Computed values

Task: estimate the r2SCAN result for rock-salt SnTe in Fm-3m ((001) plane strained biaxially by +3%).
Answer: calculated smallest direct gap 0.242 eV
Experiment gives unstrained SnTe (NaCl type, Fm-3m) a band gap of 0.18 eV (300 K).

Q: What does PBEsol give for AuAg2Cl3 in Cmcm?
A: The volume is 21 Å³/atom.

Task: estimate the PBE result for Fe4Pt3Pd in Cmmm ((010) plane strained biaxially by +0.5%).
Answer: longest distance from Pd to its first shell of neighbours 2.737 Å and strain normal to the (010) plane -0.300 %

Q: What does rev-vdW-DF2 give for MoSnSe4 in P-6m2?
A: The density of states within about 0.2 eV of the Fermi level is 0.328 states/eV per atom.